Calculated properties

formula; space group; case; method; remark; result
GaAl2P3; Immm; on the lattice of GaAl2As3; DFT-r2SCAN; -; lowest q = 0 optical phonon frequency ν_opt (minus sign if imaginary) -61.82 1/cm
LaCu2HgSi; I4mm; -; DFT-PBEsol; -; atomic volume 18.6 Å³/atom
AuIn; I41/amd; -; DFT-HSE06; -; near-Fermi-level density of states (DOS, window half-width ≈ 0.2 eV) 0.316 states/eV per atom
ordered In0.75Al0.25As; P-4m2; -; DFT-PBEsol; without LO-TO splitting; highest optical phonon frequency at Γ 339 1/cm